- HgSb2 [No. 164], neutral N in an interstitial position (N_{i}), 27-atom cell: hybrid DFT (HSE06) electronic DOS in a window of about ±0.4 eV centered on the Fermi energy 0.252 states/eV per atom
- NbTi3O8 [No. 8]: hybrid DFT (HSE06) electronic DOS in a window of about ±0.4 eV centered on the Fermi energy 0.280 states/eV per atom
- YPt2Ni3 [No. 191]: hybrid DFT (HSE06) electronic DOS in a window of about ±0.4 eV centered on the Fermi energy 0.390 states/eV per atom
- Zr2Ti3C5 [Immm], Sc substituting for Ti (site 2 of 2), 1 in 15: DFT (PBEsol) electronic DOS in a window of about ±0.4 eV centered on the Fermi energy 0.171 states/eV per atom
- ZnLaSn [No. 139]: vdW-DF-C09 (remark: doubtful) electronic DOS in a window of about ±0.4 eV centered on the Fermi energy 0.554 states/eV per atom
- YRh4Si2 [No. 136]: DFT (PBEsol) electronic DOS in a window of about ±0.4 eV centered on the Fermi energy 0.637 states/eV per atom
- Ni8Au [I4/mmm]: DFT (LDA) electronic DOS in a window of about ±0.4 eV centered on the Fermi energy 1.620 states/eV per atom, spin polarization ratio near the Fermi energy -57.65 %, largest local magnetic moment (spin contribution) 0.579 μ_B
- In5S7 [No. 12]: DFT (r2SCAN) electronic DOS in a window of about ±0.4 eV centered on the Fermi energy 0.144 states/eV per atom
- Zr4InTe8 [No. 166]: DFT (r2SCAN) electronic DOS in a window of about ±0.4 eV centered on the Fermi energy 0.393 states/eV per atom
- SrCa2LaIr [No. 123], Sc substitutional on Sr (Sc_{Sr}), 16.7% Sc: hybrid DFT (HSE06) electronic DOS in a window of about ±0.4 eV centered on the Fermi energy 0.609 states/eV per atom
- Ba2In2Bi2P [No. 12], Sn substitutional on Bi (Sn_{Bi}), 1 in 8: hybrid DFT (HSE06) electronic DOS in a window of about ±0.4 eV centered on the Fermi energy 0.253 states/eV per atom
- Ba4BiP [No. 123], neutral Bi vacancy (V_{Bi}), 24-atom cell: HISS electronic DOS in a window of about ±0.4 eV centered on the Fermi energy 0.611 states/eV per atom
- MnSn2 [I4/mcm], Ta substituting for Sn, 1 in 16: DFT (PBEsol) electronic DOS in a window of about ±0.4 eV centered on the Fermi energy 0.645 states/eV per atom, spin polarization ratio near the Fermi energy -24.89 %, total spin moment ms of the cell 15.42 μ_B, largest local magnetic moment (spin contribution) 2.321 μ_B
- Y2MnPt3Si4 [No. 115], Mo substitutional on Mn (Mo_{Mn}), 1 in 4: mBEEF electronic DOS in a window of about ±0.4 eV centered on the Fermi energy 0.373 states/eV per atom, spin polarization ratio near the Fermi energy -1.50 %, total spin moment ms of the cell 10.28 μ_B, largest local magnetic moment (spin contribution) 3.706 μ_B
- Fe3Co2Pt3Ni4 [No. 6]: hybrid DFT (HSE06) electronic DOS in a window of about ±0.4 eV centered on the Fermi energy 0.244 states/eV per atom, spin polarization ratio near the Fermi energy -20.61 %, largest local magnetic moment (spin contribution) 3.526 μ_B
- ScZr2Al [P4/mmm], Hf substituting for Zr, 25% Hf: DFT (r2SCAN) electronic DOS in a window of about ±0.4 eV centered on the Fermi energy 0.948 states/eV per atom
- Hf4C2SbTe [No. 187], B substitutional on C (B_{C}), 1 in 8: optPBE-vdW electronic DOS in a window of about ±0.4 eV centered on the Fermi energy 0.364 states/eV per atom
- γ2-Cr5Al8, Si substitutional on Al (Si_{Al}) (next to 9 Al and 3 Cr), 1 in 16: DFT (r2SCAN) (remark: doubtful: the cells may be in different spin or electronic states, so their differences needn't come from the stated change) electronic DOS in a window of about ±0.4 eV centered on the Fermi energy 0.549 states/eV per atom, spin polarization ratio near the Fermi energy -14.32 %, total spin moment ms of the cell 15.88 μ_B, largest local magnetic moment (spin contribution) 2.653 μ_B
- Cu2ZnSnSeTe3 [No. 8], neutral Sn vacancy (V_{Sn}), 32-atom cell: mBEEF electronic DOS in a window of about ±0.4 eV centered on the Fermi energy 0.454 states/eV per atom
- BaTi4O6 [No. 123], Bi substitutional on Ti (Bi_{Ti}) (4-fold site), 1 in 12: DFT (PBEsol) electronic DOS in a window of about ±0.4 eV centered on the Fermi energy 0.430 states/eV per atom
- Mg2AuZn3 [R-3m], Cu substituting for Mg, 1 in 8: DFT (LDA) (remark: doubtful) electronic DOS in a window of about ±0.4 eV centered on the Fermi energy 0.217 states/eV per atom
- TaMo4Se10 [No. 1], vanadium substitutional on Mo (site 3 of 4), 1 in 8: DFT (PBEsol) electronic DOS in a window of about ±0.4 eV centered on the Fermi energy 0.361 states/eV per atom, total spin moment ms of the cell 0.000 μ_B, largest local magnetic moment (spin contribution) 0.000 μ_B
- Ca3Ag2Al7 [R-3m], Pd substituting for Ag, 1 in 8: DFT (PBEsol) electronic DOS in a window of about ±0.4 eV centered on the Fermi energy 0.403 states/eV per atom
- Ga2Al [No. 123], neutral antisite Ga on the Al sublattice (Ga_{Al}), 54-atom cell: DFT (PBEsol) electronic DOS in a window of about ±0.4 eV centered on the Fermi energy 0.398 states/eV per atom
- Ba2Nb5O9 [No. 123], Pb substitutional on Nb (Pb_{Nb}) (5-fold site), 1 in 10: TASK electronic DOS in a window of about ±0.4 eV centered on the Fermi energy 0.185 states/eV per atom
- AgZn5 [No. 189], neutral antisite Zn on the Ag sublattice (Zn_{Ag}), 36-atom cell: DFT (LDA) (remark: doubtful) electronic DOS in a window of about ±0.4 eV centered on the Fermi energy 0.214 states/eV per atom
- Ge3C2 [No. 119], neutral C vacancy (V_{C}) (site 1 of 2), 50-atom cell: DFT (r2SCAN) electronic DOS in a window of about ±0.4 eV centered on the Fermi energy 0.129 states/eV per atom
- CoPt3 [Pm-3m], Rh substituting for Co, 1 in 8: HSE12s electronic DOS in a window of about ±0.4 eV centered on the Fermi energy 0.484 states/eV per atom, spin polarization ratio near the Fermi energy -8.73 %, largest local magnetic moment (spin contribution) 2.639 μ_B
- A15 tungsten, substitutional Si dopant (Si_{W}) (12-fold site), 1 in 32: DFT (PBEsol) electronic DOS in a window of about ±0.4 eV centered on the Fermi energy 0.488 states/eV per atom
- Y6SbTe3S2 [No. 12], neutral Te vacancy (V_{Te}) (site 1 of 2), 36-atom cell: DFT (LDA) electronic DOS in a window of about ±0.4 eV centered on the Fermi energy 0.464 states/eV per atom
- Cs4O5At [No. 79]: DFT (PBEsol) electronic DOS in a window of about ±0.4 eV centered on the Fermi energy 0.281 states/eV per atom
- HfAg5 [No. 123]: r²SCAN+SOC electronic DOS in a window of about ±0.4 eV centered on the Fermi energy 0.484 states/eV per atom